Calculated properties

At the DD-PBE0 on HSE06 geometries level, a defect pair of C on the Si site and Zr on the Si site in α-quartz silica [P3_221] (charge +1, spin 1/2, about C1 symmetry, nucleus: Si with 4 O at 1.61 to 1.62 Å, 3.91 Å from the atom with the most spin) shows a N↑ − N↓ in the atom's Voronoi cell of 0.000 electrons.
According to PBEsol on r2SCAN geometries, Y migration by the vacancy mechanism in NbN [P-6m2] (on Nb's site, paired with a vacancy of Nb, rich limits set by the pure elements or spontaneous vacancies, ignoring other compounds) (remark: the same calculation in r2SCAN missed its lab check; diffusion in real samples may be far faster) has a diffusion activation energy at the equilibrium vacancy concentration under Nb-rich conditions of 6.13 eV and a diffusion activation energy at the equilibrium vacancy concentration under N-rich conditions of 3.47 eV.
At the DD-PBE0 on HSE06 geometries level, a defect pair of Hf on the Al site and Zr on the Al site in sapphire (alumina) (charge state +1, total spin 1/2, approximate point group C3) shows a summed spin population Σρ(Al) of 0.02 electrons, a summed spin population Σρ(Hf) of 0.24 electrons, a summed spin population Σρ(O) of 0.29 electrons and a summed spin population Σρ(Zr) of 0.45 electrons.
At the r2SCAN+rVV10//rev-vdW-DF2 level, CH3 adsorbed on Co/Si-terminated CoSi(100) precovered with 3.2 Me-amd per nm² (1.56 nm² cell, Me-amd: N,N'-dimethylacetamidinate) (remark: the same calculation in rev-vdW-DF2 missed its lab check on clean surfaces; the layer has a lower arrangement that the search missed; the slab's lower magnetic state isn't used; the clean surface's cell may differ in width) shows a ΔΔE_ads vs. clean surface (positive = weaker binding) of 0.20 eV.
According to PBEsol on r2SCAN geometries, interstitially incorporated Nb in amorphous W36Si14N50 (optimized from starting points in the largest free-volume pockets, avg. over sites) (remark: the same calculation in r2SCAN missed its lab check; a learned potential made the glass; the electronic state varies in some hops; other atoms move most in some hops; single hops understate the barrier to diffusion) has a lowest barrier for a single hop of 1.57 eV and a solution energy at the transition state of the lowest-barrier hop (bulk Nb reference) of 0.36 eV.
At the GGA-PBEsol level, Mg-Hf co-doped wurtzite GaN with 16.7% Mg and 16.7% Hf on the cation sites ((0001) thin film under 0% biaxial strain, one quasirandom Ga32Mg8Hf8N48 supercell) (remark: not checked against measurements) shows a low-frequency dielectric constant for E ⊥ c, clamped cell of 10.80 and a clamped static relative permittivity along the c axis of 13.09.
At the PBEsol on rescaled r2SCAN geometries level, a free-standing 0.41 nm diameter [001] nanowire of hafnium disilicide (HfSi2) [Cmcm] (periodic HfSi2 cell of 3 atoms, current parallel to the wire, at 300 K) (remark: not checked against measurements; functionals differ widely on its moments; gapped, so only thermal carriers conduct and the value is very unsure) shows a ballistic conductance of 1.42 G₀, an area-normalized ballistic conductance of 0.837 ×10¹⁵ S/m², a specific ballistic conductance (G/A) divided by its bulk value of 1.99 and a fraction of bulk conductivity at the same constant scattering time of 0.916.
At the RPBE on rescaled r2SCAN geometries level, I interstitial migration in iridium monosilicide (IrSi) [Pnma] (stable configuration: substitutional I on the Si sublattice plus the ejected Si atom) (remark: not checked against measurements; the lowest interstitial has a host atom off its site, which may take a high barrier to reach; the small cell strains the interstitial, raising its energy; the small cell strains the saddle, raising its energy; a lower path may have been missed; reaching this path from the most stable site may cost more) shows a migration energy for three-dimensional diffusion excluding zero-point energy of 2.68 eV and a 3D diffusion barrier with r2SCAN zero-point correction of 2.67 eV.
At the r2SCAN + one-dimensional multiphonon theory with HSE06 coupling level, a defect pair of Al on the Ga site and an O vacancy defect in beta-gallium oxide [C2/m] (CN(Ga site) = 6 O at 2.00 Å on average, CN(O site) = 3 Ga at 1.87 Å on average, total moment 1 μ_B in the +1 charge state and 0 μ_B in the 0 charge state, using the metastable structure of the +1 charge state) (remark: one charge is never the lowest (negative U); the pair isn't bound at some charges; the host also self-traps holes; from an extrapolated curve; such values missed their lab check badly, and real capture can be far faster) shows a direct non-radiative multiphonon capture cross-section for holes at 300 K, defect initially in charge state 0 of 4.5e-15 cm².
According to HSE, Tc on Si's site in β-Si3N4 [P63/m] (charge +2, spin 1/2, about Cs symmetry, nucleus: N with 2 Si at 1.78 to 1.81 Å and 1 Tc at 1.82 Å, 1.82 Å from the atom with the most spin, mean of 2 alike) has a local p-channel spin population (PAW-sphere projection) of -0.010 electrons.
At the r2SCAN with HSE06 band edges level, Au on the Ti site in rhombohedral barium titanate (remark: spin-orbit coupling matters here, and is left out; less sure for a partly filled d or f shell; a charge may not be stable; the host's gap is unsure) shows a trap level E_t − E_v (0/+) of 1.77 eV, a trap depth E_c − E_t (0/+) of 2.19 eV, a trap level E_t − E_v (-/0) of 1.88 eV and a trap depth E_c − E_t (-/0) of 2.08 eV.
At the r2SCAN+rVV10 level, Sb/Rh(100) (single adatom) (remark: the program warned about an electronic state) shows a nearest-neighbour distance to Rh at the saddle point for the most facile hop of 2.49 angstrom, an adatom height at the transition state of the easiest hop, relative to the clean surface's outermost atom of 2.07 angstrom, a Bader charge at the transition state of the lowest-barrier hop of 0.40 e and an abs(m_s) of the adatom from Hirshfeld partitioning, saddle point of the lowest-barrier hop of 0.00 μ_B.
According to r2SCAN + T-matrix, interstitial Au in diamond-cubic Ge [Fd-3m] (charge +1) (remark: not checked against measurements; rough, as an atom is too loosely held to be harmonic) has a lowest-lying phonon scattering resonance frequency, phase-shift derived, sharp or broad of 1.0 THz.
According to r²SCAN, an O atom (bonded to 1 In and 2 Ga; 3.69 Å from the defect) at an O vacancy holding one H (charge +1; as H on metal; the missing O was bonded to 2 In and 1 Ga; nearest metals Ga at 1.9 Å, In at 2.3 Å, In at 2.6 Å, In at 3.2 Å and In at 3.4 Å) in amorphous indium gallium oxide with an atomic In:Ga ratio of 2:1 (remark: not checked against measurements; a learned potential made the glass; without the cell's charged background, about 0.2 eV higher per unit of positive charge; with the core hole its sign may differ) has an initial-state ΔBE(O 1s) vs. the O mean in the defect-free film of -0.27 eV and a defect-induced initial-state shift in the O 1s binding energy of the same atom of 0.09 eV.
According to r2SCAN+rVV10, the band of the O-H stretch of hydrogen-bonded OH bonded to two Hf (one mode per cell) at the reacting site before the step O-H* + RuCp2 → O-Ru(C5H5)* + CpH on hydroxylated m-HfO2(-111) with 2.3 terminal and 2.3 bridging OH groups per nm² (simulation cell of 1.3 nm²) has an average length of the stretching bonds of 0.997 angstrom, a longitudinal interatomic force constant (Cartesian IFC) of the bond of 34.4 eV/Å² and a HB length (H...O) of 1.74 angstrom.
At the HSE06 ΔSCF on r2SCAN+rVV10 geometries level, a Hf atom (bonded to 3 N and 5 C, and to O of the surface) of intact adsorbed HfCp(NMe2)3 on bare Cu2O(111) (coverage 0.81 per nm²) (remark: not checked against measurements; another termination may be more stable; the surface is metastable, as it has a lower form; partly dissociated, with a bond stretched by over 18%; less sure, as electrons probably drifted into a level that the hole pulls down; less sure for a transition metal in a compound) shows a Hf 4f7/2 core-electron binding energy shift (ΔCEBE) from Hf attached to 3 N and 5 C in gaseous (C5H5)Hf[N(CH3)2]3 of 0.94 eV.
According to rev-vdW-DF2, the reaction AlH(CH3)2* → AlH(CH3)* + CH3* on Al/Sc-terminated Al3Sc(111) precovered with 4.3 N(CH3)2 per nm² (A = 1.16 nm²) (remark: this method missed its lab check on clean surfaces' barriers; the layer rearranges into a higher form than its reference, and a lower one may exist; the barrier may be far too high, as the path may not begin at the reactant's lowest pose; the surface itself rearranges) has a reverse reaction barrier with respect to separately adsorbed products of 1.47 eV.
At the harmonic transition-state theory on r2SCAN+rVV10//rev-vdW-DF2 level, the transfer of one H atom from adsorbed cyclo[CH2CHCHCHCHCH] to the Ir(100) surface to leave adsorbed C6H6 (remark: the same calculation in rev-vdW-DF2 missed its lab check on barriers) shows a lg(k_fwd/s⁻¹) at 200 °C of 8.3, a lg(k_fwd/s⁻¹) at 300 °C of 9.2, a lg(k_fwd/s⁻¹) at 400 °C of 9.8 and a log10 of the reverse rate constant in s⁻¹ at 300 °C, per site at unit coverages of 0.8.
At the LC-ωPBE-D3(BJ)/SMD//B3LYP-D4 level, the aqueous oxidation of the Si-H bond of an edge Si(OH)-H group on an H-capped ten-atom silicon cage modelling the Si(100) face, by H2O2 with HF (3 extra explicit H2O, preassociated etchant at 1 mol/L, multistep oxidation) (remark: this method missed its lab check) shows a G(reactant complex) − G(separated reactants) at 25 °C of 24.7 kJ mol⁻¹, a free energy of TS1 with respect to the isolated reactants at 25 °C (Si–O formation with 2 H transfers) of 70.3 kJ mol⁻¹, a G(adduct intermediate) − G(separated reactants) at 25 °C of 58.5 kJ mol⁻¹, a ΔG(TS2) relative to separated reactants at 25 °C, H–O forms, Si–H breaks, O–O breaks and 2 H transfers of 115.4 kJ mol⁻¹ and a relative Gibbs energy of the post-reaction complex (25 °C, separated reactants as zero) of -427.3 kJ mol⁻¹.
At the r²SCAN level, an ordered alloy with N on 1 of 16 Si sites in silicon (Si) [Fd-3m] (cell formula Si15N, SG R3m, charge 0, tensile axis [111], other σ_ij = 0) (remark: run without spin, though a magnetic state lies lower at the highest stress; the cell distorts with no load, and only one orientation of that was followed) shows a ΔV/V_0 at 1% tensile strain of 0.7 %, a ΔV/V_0 at 2.5% tensile strain of 1.8 %, a ΔV/V_0 at 5% tensile strain of 3.6 %, a ΔV/V_0 at 7.5% tensile strain of 5.5 %, a ΔV/V_0 at 10% tensile strain of 7.5 % and a ΔV/V_0 at 12.5% tensile strain of 9.6 %.
At the r2SCAN+rVV10 level, the etch step (*Si)2(*SiH)GeH → the surface without it + GeH2(g) (GeH2 leaving, with its neighbour's H) on (100) surface of Si0.5Ge0.5 in the 2×1 reconstruction with one H at each end of every dimer (at the Ge that starts bonded to H at 1.54, Si at 2.40, Si at 2.41 and Si at 2.44 Å, whose 2.41 Å bond breaks, whose 2.40 Å bond breaks, whose 2.44 Å bond breaks, 1.22 nm² cell) (remark: not checked against measurements; one random arrangement of the alloy) shows a reaction energy (to the separated products, at the best site found) of 6.40 eV.
According to transition-state theory with Eckart tunneling on r2SCAN-D4//ωB97X-D3(BJ), the gas-phase ligand exchange Ni(EtCp)2 + AlCl3 → Ni(EtCp)Cl + Al(EtCp)Cl2 (remark: not checked against measurements; overstated, as the saddle lies below the reactants) has a log10 k at 100 °C (high-pressure limit, k in cm³ molecule⁻¹ s⁻¹) of -16.4, a log10 k at 200 °C (high-pressure limit, k in cm³ molecule⁻¹ s⁻¹) of -14.7, a log10 k at 300 °C (high-pressure limit, k in cm³ molecule⁻¹ s⁻¹) of -13.7 and a log10 k at 400 °C (high-pressure limit, k in cm³ molecule⁻¹ s⁻¹) of -13.5.
According to r²SCAN, an O atom (of a hydroxyl; neighbours Ga at 1.82 Å (which has 4 O), Ga at 2.05 Å (6 O); H at 0.980 Å; 0.98 Å from the defect) at interstitial H (charge -1; as a hydroxyl; nearest metals Ga at 2.3 Å, Ga at 2.6 Å, In at 2.7 Å, Ga at 2.8 Å and Ga at 3.1 Å) in amorphous indium gallium oxide with an atomic In:Ga ratio of 1:5 (remark: not checked against measurements; a learned potential made the glass; metals trap two of the electrons, and in HSE06 such forms are almost never as stable as charge +1; without the cell's charged background, about 0.2 eV higher per unit of positive charge; with the core hole its sign may differ) has an initial-state ΔBE(O 1s) vs. the O mean in the defect-free film of 1.09 eV and a defect-induced initial-state shift in the O 1s binding energy of the same atom of 0.81 eV.
According to binary-encounter-Bethe (BEB) theory on G0W0 levels//ωB97X-D3(BJ), gaseous MoCl5(thf) (name: pentachloro(tetrahydrofuran)molybdenum) (remark: not checked against measurements) has a peak electron-impact total ionization cross section (TICS) of 35.3 Å² and an electron energy at which the ionization cross section peaks of 71 eV.